Simulation summary

Crystal, Symmetry, System, Theory, Smallest-magnitude principal value of the ¹³C hyperfine tensor [MHz], Intermediate-magnitude principal value of the ¹³C hyperfine tensor [MHz], ¹³C hyperfine principal value Azz (largest in magnitude) [MHz], Core-polarization contribution to the ¹³C isotropic hyperfine coupling constant [MHz]
4H-SiC, P63mc, "Mg on Si's site next to a vacancy of C, 4H polytype, charge -1, spin 1/2, on the hexagonal site of C and the quasi-cubic site of Si, about Cs symmetry, nucleus: C with 4 Si at 1.87 to 1.90 Å, 4.88 Å from the atom with the most spin, mean of 2 alike", HSE06, 18.4, 18.7, 26.7, -2.27
cubic C, Fd3̄m, "defect pair of a native carbon interstitial and a native carbon interstitial (Cᵢ–Cᵢ), charge -1, spin 1/2, about C1 symmetry, nucleus: C with 3 C at 1.28 to 1.41 Å, part of the defect, 2.36 Å from the atom with the most spin", HSE06, 1.39, 2.27, 3.78, 0.74